Simulation summary

compound & symmetry & functional & remark & mixing enthalpy with respect to C2/m LaY5Sb6 and C2/m LaY5As6 [meV per atom] \\
\hline
LaY5Sb4As2 & P1 & MS-PBEl & doubtful: it includes the strain energy of another functional's geometry & 23.49 \\
LaY5Sb3As3 & Cm & HSE06 & doubtful: it includes the strain energy of another functional's geometry & 30.87 \\